crystal & system & method & shortest bond from adsorbate Cl to surface Ta [Å] \\
\hline
BCl$_3$ adsorbed at the bare (100) facet of TaC & coverage 0.78 per nm², intact & rev-vdW-DF2 & 2.55 \\